Computed values

crystal & symmetry & case & theory & intraband plasma energy ħω_p [eV] \\
\hline
CdSb8As & R-3m & - & r2SCAN+rVV10, from the optical spectrum & 7.16 \\
YBCl & Cmcm & - & r2SCAN+rVV10, from the optical spectrum & 4.02 \\
Pt2Ge & I4/mmm & wavelength: 800, thickness: 10 & PBEsol, from the optical spectrum & 7.05 \\
Na9Li16Lu6Ir5 & P4/mmm & - & r2SCAN, from the optical spectrum & 4.21 \\
Zr2AsTe2 & R-3m & - & r2SCAN, from the optical spectrum & 3.64 \\
ZrHSe & P-6m2 & - & r2SCAN+rVV10, from the optical spectrum & 5.77 \\
Y2PdIn & Fm-3m & - & r2SCAN, from the optical spectrum & 4.65 \\
Cu5Zn4Ga & C2/m & - & r2SCAN, from the optical spectrum & 8.94 \\
Li2Hg3PbBi4 & P4/mmm & - & r2SCAN+rVV10, from the optical spectrum & 7.75 \\
HfPdSb & Pnma & - & r2SCAN, from the optical spectrum & 2.64 \\
Zr2Cu & I4/mmm & wavelength: 633, thickness: 10 & PBE, from the optical spectrum & 3.96 \\
YRu2B2 & Fddd & - & r2SCAN, from the optical spectrum & 2.88 \\
LiMg2In2 & C2/m & - & r2SCAN, from the optical spectrum & 7.18 \\
Os2ZrAl & Fm-3m & wavelength: 633, thickness: 10 & PBE, from the optical spectrum & 4.85 \\
ThCBr & C2/m & - & r2SCAN+rVV10, from the optical spectrum & 2.97 \\
SrRu2Sb2 & I4/mmm & - & r2SCAN, from the optical spectrum & 3.42 \\